Calculated properties

Within GGA-PBEsol, intermetallic Pd2CoIn (P4/mmm) is found to have a B_0 of 166 GPa.